r²SCAN+rVV10 shifted to the HSE06 gap gives orthorhombic C9H7FN2O (P212121, #19) a long-wavelength refractive index of 1.83, an optical dielectric constant of 3.33, an index of refraction n for 589 nm light of 1.88, a long-wavelength refractive-index anisotropy of 0.436, a birefringence at 589 nm of 0.504 and an Abbe number of 19.
r²SCAN shifted to the HSE06 gap gives monoclinic Sr3UN4 (P2/c, #13) a long-wavelength refractive index of 2.46, an optical dielectric constant of 6.06, an index of refraction n for 589 nm light of 2.64, a long-wavelength refractive-index anisotropy of 0.124, a birefringence at 589 nm of 0.146 and an optical absorption edge at 1 μm⁻¹ (direct transitions only) of 2.77 eV.
r²SCAN+rVV10 shifted to the HSE06 gap predicts that cubic Fr2NbCl6 (Fm-3m, #225) has a long-wavelength refractive index of 1.90, an optical dielectric constant of 3.61, an index of refraction n for 589 nm light of 1.68, an optical absorption edge at 1 μm⁻¹ (direct transitions only) of 1.70 eV, a calculated absorption threshold measured from the band-gap energy of 0.05 eV and an optical absorption edge at 10 μm⁻¹ (direct transitions only) of 1.70 eV.
r²SCAN+rVV10 shifted to the HSE06 gap gives rhombohedral PmCuPBr (R-3m, #166) a long-wavelength refractive index of 3.00, an optical dielectric constant of 8.99, an index of refraction n for 589 nm light of 3.54, a long-wavelength refractive-index anisotropy of 0.099, a birefringence at 589 nm of 0.142 and an optical absorption edge at 1 μm⁻¹ (direct transitions only) of 1.81 eV.
r²SCAN+rVV10 shifted to the HSE06 gap predicts that Cs4PuCl7 (C2/m) has a long-wavelength refractive index of 1.56, an optical dielectric constant of 2.44, an index of refraction n for 589 nm light of 1.58, a long-wavelength refractive-index anisotropy of 0.013, a birefringence at 589 nm of 0.014 and an Abbe number of 55.
r²SCAN+rVV10 shifted to the HSE06 gap predicts that monoclinic SrCuInTe3 (P21/m, #11) has a long-wavelength refractive index of 3.21, an optical dielectric constant of 10.3, an index of refraction n for 589 nm light of 3.79, a long-wavelength refractive-index anisotropy of 0.333, a birefringence at 589 nm of 1.075 and an optical absorption edge at 1 μm⁻¹ (direct transitions only) of 0.70 eV.
r²SCAN+rVV10 shifted to the HSE06 gap gives monoclinic Cs2Na2NpS4 (C2/m, #12) a long-wavelength refractive index of 2.05, an optical dielectric constant of 4.19, an index of refraction n for 589 nm light of 2.14, a long-wavelength refractive-index anisotropy of 0.092, a birefringence at 589 nm of 0.119 and an Abbe number of 14.
r²SCAN shifted to the HSE06 gap predicts that orthorhombic NaLiMgCl4 (Imma, #74) has a long-wavelength refractive index of 1.63, an optical dielectric constant of 2.65, an index of refraction n for 589 nm light of 1.65, a long-wavelength refractive-index anisotropy of 0.008, a birefringence at 589 nm of 0.008 and an Abbe number of 51.
r²SCAN shifted to the HSE06 gap+SOC gives TlAgI2 (I4/mcm) a long-wavelength refractive index of 2.55, an optical dielectric constant of 6.48, an index of refraction n for 589 nm light of 2.83, a long-wavelength refractive-index anisotropy of 0.052, a birefringence at 589 nm of 0.047 and an optical absorption edge at 1 μm⁻¹ (direct transitions only) of 2.13 eV.
r²SCAN+rVV10 shifted to the HSE06 gap gives rhombohedral NaYTe2 (R-3m, #166) a long-wavelength refractive index of 2.57, an optical dielectric constant of 6.59, an index of refraction n for 589 nm light of 2.85, a long-wavelength refractive-index anisotropy of 0.152, a birefringence at 589 nm of 0.258 and an optical absorption edge at 1 μm⁻¹ (direct transitions only) of 2.97 eV.
r²SCAN shifted to the HSE06 gap+SOC gives monoclinic RbUO3Cl (P21/m, #11) a long-wavelength refractive index of 1.81, an optical dielectric constant of 3.29, an index of refraction n for 589 nm light of 1.86, a long-wavelength refractive-index anisotropy of 0.090, a birefringence at 589 nm of 0.111 and an Abbe number of 21.
r²SCAN+rVV10 shifted to the HSE06 gap predicts that monoclinic C5H5CuIN3O2 (P21/c, #14) has a long-wavelength refractive index of 2.04, an optical dielectric constant of 4.17, an index of refraction n for 589 nm light of 2.18, a long-wavelength refractive-index anisotropy of 0.401, a birefringence at 589 nm of 0.608 and an optical absorption edge at 1 μm⁻¹ (direct transitions only) of 1.63 eV.
r²SCAN+rVV10 shifted to the HSE06 gap predicts that triclinic AuSbCl6 (P-1, #2) has a long-wavelength refractive index of 2.19, an optical dielectric constant of 4.78, an index of refraction n for 589 nm light of 2.99, a long-wavelength refractive-index anisotropy of 0.594, a birefringence at 589 nm of 2.213 and an optical absorption edge at 1 μm⁻¹ (direct transitions only) of 2.13 eV.
r²SCAN shifted to the HSE06 gap gives trigonal Pb3MgTa2O9 (P-3m1, #164) a long-wavelength refractive index of 2.40, an optical dielectric constant of 5.76, an index of refraction n for 589 nm light of 2.50, a long-wavelength refractive-index anisotropy of 0.009, a birefringence at 589 nm of 0.011 and an Abbe number of 20. Experiment gives Pb3MgTa2O9 (cubic perovskite, Pm-3m) a refractive index of 2.475 (single crystal).
r²SCAN+rVV10 shifted to the HSE06 gap gives Cs3LaCe2Te6 (C2/m) a long-wavelength refractive index of 2.23, an optical dielectric constant of 4.97, an index of refraction n for 589 nm light of 2.35, a long-wavelength refractive-index anisotropy of 0.091, a birefringence at 589 nm of 0.123 and an optical absorption edge at 1 μm⁻¹ (direct transitions only) of 3.56 eV.
r²SCAN shifted to the HSE06 gap gives double perovskite NaBa2IO6 a long-wavelength refractive index of 1.84, an optical dielectric constant of 3.39, an index of refraction n for 589 nm light of 1.87, an Abbe number of 49, an optical absorption edge at 1 μm⁻¹ (direct transitions only) of 5.22 eV and a calculated absorption threshold measured from the band-gap energy of 0.83 eV.
r²SCAN shifted to the HSE06 gap gives monoclinic Li2BaGeSeS3 (Cm, #8) a long-wavelength refractive index of 2.18, an optical dielectric constant of 4.73, an index of refraction n for 589 nm light of 2.26, a long-wavelength refractive-index anisotropy of 0.036, a birefringence at 589 nm of 0.044 and an Abbe number of 18.
r²SCAN+rVV10 shifted to the HSE06 gap gives Li(NH3)2NH2 (C2221) a long-wavelength refractive index of 1.57, an optical dielectric constant of 2.46, an index of refraction n for 589 nm light of 1.59, a long-wavelength refractive-index anisotropy of 0.048, a birefringence at 589 nm of 0.059 and an Abbe number of 42.
r²SCAN+U shifted to the HSE06 gap predicts that cubic YNi3Co4O12 (Im-3, #204) has a long-wavelength refractive index of 2.68, an optical dielectric constant of 7.16, an index of refraction n for 589 nm light of 2.96, an optical absorption edge at 1 μm⁻¹ (direct transitions only) of 2.49 eV, a calculated absorption threshold measured from the band-gap energy of 0.13 eV and an optical absorption edge at 10 μm⁻¹ (direct transitions only) of 2.74 eV.
r²SCAN+U shifted to the HSE06 gap gives monoclinic Cr(SO4)F (C2/c, #15) a long-wavelength refractive index of 1.73, an optical dielectric constant of 2.99, an index of refraction n for 589 nm light of 1.75, a long-wavelength refractive-index anisotropy of 0.046, a birefringence at 589 nm of 0.054 and an Abbe number of 43.
r²SCAN+U shifted to the HSE06 gap gives monoclinic K2MoF5 (C2/c, #15) a long-wavelength refractive index of 1.48, an optical dielectric constant of 2.20, an index of refraction n for 589 nm light of 1.49, a long-wavelength refractive-index anisotropy of 0.019, a birefringence at 589 nm of 0.019 and an Abbe number of 59.
r²SCAN shifted to the HSE06 gap predicts that MnRh5S8 (F-43m) has a long-wavelength refractive index of 4.50, an optical dielectric constant of 20.3, an index of refraction n for 589 nm light of 3.08, an optical absorption edge at 1 μm⁻¹ (direct transitions only) of 1.11 eV, a calculated absorption threshold measured from the band-gap energy of 0.15 eV and an optical absorption edge at 10 μm⁻¹ (direct transitions only) of 1.21 eV.
r²SCAN+rVV10 shifted to the HSE06 gap gives C14H11NO (P-1) a long-wavelength refractive index of 1.83, an optical dielectric constant of 3.35, an index of refraction n for 589 nm light of 1.89, a long-wavelength refractive-index anisotropy of 0.341, a birefringence at 589 nm of 0.388 and an Abbe number of 19.
r²SCAN+U+rVV10 shifted to the HSE06 gap predicts that triclinic Rb2TlTiI6 (P-1, #2) has a long-wavelength refractive index of 2.08, an optical dielectric constant of 4.34, an index of refraction n for 589 nm light of 2.27, a long-wavelength refractive-index anisotropy of 0.055, a birefringence at 589 nm of 0.137 and an optical absorption edge at 1 μm⁻¹ (direct transitions only) of 2.42 eV.